Simulation summary

Compound  Case  Theory  Remark  Activation energy relative to the separately adsorbed reactants [eV]
reaction Zr(MeCp)* + H* → Zr* + MeCpH* on Al-terminated D023-ZrAl3(110)  MeCpH: 1-methylcyclopentadiene  rev-vdW-DF2  this method missed its lab check; the path's real top is probably higher; a lower minimum lies just before the saddle; only an estimate, as no saddle converged  2.94
reaction Ir(EtCp)(chd)* + H* → Ir(chd)* + EtCpH* on Ir(211)  EtCpH: 1-ethylcyclopentadiene, chd: 1,3-cyclohexadiene  r2SCAN+rVV10//rev-vdW-DF2  the same calculation in rev-vdW-DF2 missed its lab check; an adsorbate's ring lies on the surface, and has nearly left its metal; close to its periodic image, so may depend on the cell's size; a lower path, on which other bonds change too, may exist; a much lower path may exist; only an estimate, as no saddle converged  2.29
reaction Ru(cymene)(chd)* + O* → Ru(cymene)* + cyclo[CH(O)CH2CH2CHCHCH]* on Ru(0001) precovered with 7.5 O per nm²  1.59 nm² cell, chd: 1,3-cyclohexadiene, cymene: p-cymene  RPBE//rev-vdW-DF2  includes a transfer of charge that depends on the cell, and is probably overstated; the path may rise further; only an estimate, as no saddle converged  1.75
reaction Rh(EtCp)(cod)* + O* → Rh(cyclo[CH2CH2CHCHCH2CHCHCH])(EtCp)* + OH* on Rh(111) precovered with 7.6 O per nm²  1.57 nm² cell, cod: 1,5-cyclooctadiene  optB88-vdW//rev-vdW-DF2  the same calculation in rev-vdW-DF2 missed its lab check on clean surfaces' barriers; includes a transfer of charge that depends on the cell, and is probably overstated; the layer has a lower arrangement that the search missed; the layer rearranges into a higher form than its reference, and a lower one may exist; the search may have missed a lower arrangement of the layer  0.88